First-principles data

* Nb<sub>2</sub>P<sub>5</sub> (Pnma): r²SCAN (remark: metallic, and in good metals electrons carry most of the heat) bulk over shear modulus 1.65, longitudinal sound speed 7.26 km/s, transverse sound speed 4.20 km/s, mean sound speed 4.66 km/s, Debye temperature 551 K, minimum lattice thermal conductivity 1.4 W/(m K)
* CsCrV2O7 (P2/c, no. 13): r2SCAN+U shear modulus 41.7 GPa, Young's modulus 104 GPa, Poisson ratio 0.25, density 4.52 g/cm³, hydrostatic bulk modulus 57.3 GPa, universal anisotropy index 2.2
* FeNa<sub>2</sub>TeO<sub>6</sub> (R3): r2SCAN+U mean spins with what they induce (Fe) 4 μB
* HgSbAs (P3m1): r2SCAN+rVV10 elastic constant (C11) 76.1 GPa, elastic constant (C12) 17.1 GPa, elastic constant (C13) 24.9 GPa, elastic constant (C33) 37.7 GPa, elastic constant (C44) 15.0 GPa, elastic constant (C14) -13.8 GPa
* Ag2HgSiSeS3 (Cm): r²SCAN mean Bader basin volume (Ag) 22.0 Å³, mean Bader basin volume (Hg) 25.3 Å³, mean Bader basin volume (Si) 6.7 Å³, mean Bader basin volume (Se) 30.1 Å³, mean Bader basin volume (S) 26.3 Å³
* MnSi<sub>3</sub>P<sub>3</sub> (P2<sub>1</sub>): r²SCAN nearest neighbours (Si–P) 2.24 Å, nearest neighbours (Mn–P) 2.28 Å, nearest neighbours (Mn–Si) 2.32 Å
* BaCm(CO3)2F (R-3m): r²SCAN calculated band gap 4.28 eV
* ScCuEuTe<sub>3</sub> (Cmcm): r2SCAN+rVV10 volume 26.8 Å³/atom
* SnSi<sub>7</sub>N<sub>10</sub> (Pc): r²SCAN electron density of states mass 0.84 m_e, effective density of conduction states at 300 K 1.9e+19 per cm³, distance to the next conduction band 0.30 eV, hole mass 1.5 m_e, hole density of states mass 1.5 m_e, effective density of valence states at 300 K 4.6e+19 per cm³
* WPt12Zn3 (P4/mmm): r²SCAN mean interband ε2 from 800 to 2500 nm 50
* Sb3SeBr7 (P3m1): r2SCAN+rVV10 distance to the next valence band 0.12 eV
* Bi<sub>3</sub>Ca<sub>5</sub>H (P6<sub>3</sub>/mcm): r2SCAN+rVV10 formation energy -1.02 eV/atom
* Cu2NbAl (P4/mmm): r²SCAN elastic constant (C11) 194 GPa, elastic constant (C12) 149 GPa, elastic constant (C13) 141 GPa, elastic constant (C33) 195 GPa, elastic constant (C44) 122 GPa, elastic constant (C66) 77.5 GPa
* Ga<sub>2</sub>Sc<sub>5</sub> (Ibam): r²SCAN nearest neighbours (Sc–Ga) 2.84 Å, nearest neighbours (Sc–Sc) 3.00 Å
* SnZnF<sub>4</sub> (P1): r²SCAN electron mass (at 4° from [1−1−1]) 0.74 m_e, electron mass (at 17° from [101]) 1.1 m_e, electron mass (at 20° from [110]) 1.7 m_e
* InHg<sub>2</sub>CsCl<sub>4</sub> (P1): r2SCAN+rVV10 volume 32.0 Å³/atom
* SrRuO3 (Cm): r²SCAN electron density of states mass 13 m_e, effective density of conduction states at 300 K 1.1e+21 per cm³, distance to the next conduction band of its spin 0.00 eV, hole mass 2.0 m_e, hole density of states mass 2.1 m_e, effective density of valence states at 300 K 7.7e+19 per cm³
* Hg1212 (Hg1212): r²SCAN bulk over shear modulus 2.60, longitudinal sound speed 4.55 km/s, transverse sound speed 2.29 km/s, mean sound speed 2.57 km/s, Debye temperature 304 K, minimum lattice thermal conductivity 0.80 W/(m K)
* SnTaSb (Fddd): r²SCAN interband ε2 (0.5 eV) 31, interband ε2 (0.75 eV) 27, interband ε2 (1 eV) 26, interband ε2 (1.25 eV) 24, interband ε2 (1.5 eV) 29, interband ε2 (2 eV) 25
* AgCuGa2O4 (P-6m2): r²SCAN electron mass (in the ab plane) 0.58 m_e, electron mass (along c) 0.37 m_e
* Sc2HfRh5Si2 (P4/mbm): r²SCAN states at Fermi level with spin-orbit coupling 0.35 per eV per atom, cohesive energy with spin-orbit coupling 6.03 eV/atom
* Ag<sub>5</sub>O<sub>10</sub>P<sub>2</sub> (P-1): r2SCAN shifted to the HSE06 gap refractive index at 589 nm (at 33° from c) 2.25, refractive index at 589 nm (at 35° from b) 1.92, refractive index at 589 nm (at 43° from a) 3.64
* HfSe<sub>3</sub>O<sub>9</sub> (Cc): r²SCAN mean Bader charge (Hf) 2.82 e, mean Bader charge (Se) 2.47 e, mean Bader charge (O) -1.14 e
* YMg2Cu2 (P21/m): r²SCAN electrons per atom (filled shells, Y 4d) 2.6, band centre from the Fermi level (filled shells, Y 4d) -1.89 eV, electrons per atom (filled shells, Cu 3d) 9.8, band centre from the Fermi level (filled shells, Cu 3d) -3.19 eV